First-principles data

With DFT (LDA), we obtain for Cs2SI3ClBr2 [Fmm2, #42] (remark: doubtful: it includes the strain energy of another functional's geometry) an E_mix (ref. Cs2SCl4Br2 and Cs2SI4Br2, both I4/mmm) of 13.79 meV/atom.